Computed values

At the HSE level, niobium at the scandium position (Nb_Sc) in InPt2ScSr (I-4m2) (on 1 of 5 sublattice sites) shows a DOS near E_F (about ±0.4 eV) of 0.529 states/eV per atom.
At the v2-sregTM level, Ti3Sn (Pm-3n) shows a DOS near E_F (about ±0.4 eV) of 1.507 states/eV per atom.
At the PET-OMat-S (machine-learned potential) level, AlAs4GaSr3 (Cm) shows a volume of 27.6 Å³ per atom.
According to r2SCAN-L, Mo5WSi2 (P-4m2) has a DOS near E_F (about ±0.4 eV) of 0.485 states/eV per atom and a ΔH_mix relative to Mo3Si (Pm-3n) and W3Si (Pm-3n) of -1.222 meV atom⁻¹.
According to GFN1-xTB (tight binding), CGe5Si5Sn (Cm) (remark: doubtful: it includes the strain energy of another functional's geometry) has a ΔH_mix relative to Sn6Si5C (Cm) and Ge6Si5C (Cm) of -36.35 meV atom⁻¹.
According to r²SCAN, the neutral silver vacancy (V_Ag) (site 1 of 6) in Ag6Pt5 (Cm) (33 atoms per supercell) has an average nearest-neighbor outward relaxation at the defect site of -0.041 Å and a maximum host-atom displacement of 0.086 Å.
According to HSE, the neutral oxygen vacancy (Vac_O) (site 3 of 3) in O8P2ScV (C2/m) (pure-element reservoirs, 36-atom supercell) (remark: doubtful: it includes the strain energy of another functional's geometry) has a defect formation enthalpy ΔH_f of 5.41 eV.
According to GAM, a neutral Ac vacancy in a sheet of AcPtI (24-atom cell) (remark: doubtful: the moment doesn't fit the electron count, so bands are partly filled on this k-mesh) has a net spin magnetisation per cell of 0.710 μ_B and a maximum atom-resolved spin moment of 0.029 μ_B.
According to HSE, Ba3Bi2Li2NaSb (Amm2) has a m_e* of 0.26 m0.
At the GGA-PBEsol level, neutral interstitial hydrogen (H_i) in NZr2 (P-3m1) (27 atoms per supercell) shows a DOS near E_F (about ±0.4 eV) of 0.730 states/eV per atom.
At the optB88-vdW level, phosphorus at the tellurium position (P_Te) (3-fold site) in Sn2Te3 (R-3m) (on 1 of 21 sublattice sites) (remark: doubtful: it includes the strain energy of another functional's geometry) shows a substitution energy of 0.86 eV.
At the OFR2 level, N substituting for O (site 2 of 2) in WV2O6 (P42/mnm) (8.33% N) shows a DOS near E_F (about ±0.4 eV) of 0.408 states/eV per atom, a spin polarization near the Fermi level of 95.79 %, a net spin magnetisation per cell of 7 μ_B and a maximum atom-resolved spin moment of 1.683 μ_B.
At the r²SCAN level, Al3Co2Zn (101) (P4/mmm) (8.2 Å slab) (remark: doubtful) shows a WF of 4.16 eV.
According to r²SCAN, the (010) surface of suredaite (PbS3Sn) (3.9 Å slab) has an electron affinity χ of 3.52 eV.
According to GGA-PBEsol, tantalum at the hafnium position (Ta_Hf) in C3Hf2Nb (P-3m1) (on 1 of 8 sublattice sites) has a substitution energy of 0.51 eV.
According to GGA-PBEsol, zinc at the aluminum position (Zn_Al) (next to 5 Al, 8 Cu and 1 Zr) in Al5Cu7Zr (Cm) (on 1 of 10 sublattice sites) has a substitution energy of 0.49 eV.